Calculated properties

When the reaction HfCl4 → HfCl3* + Cl* at a full inhibitor layer of bis(dimethylamino)dimethylsilane (bound by SiMe2(NMe2)2 → SiC4H12N* + C2H6N*; 1.1 per nm²) on clean (100) surface of TiN (lateral cell area: 1.78 nm²) is calculated with r²SCAN+rVV10, the Hf–Cl distance of the forming or breaking bond in the activated complex is 3.46 Å, the Hf–Ti distance of the forming or breaking bond in the activated complex is 3.20 Å and the Cl–Ti distance of the forming or breaking bond in the activated complex is 2.63 Å.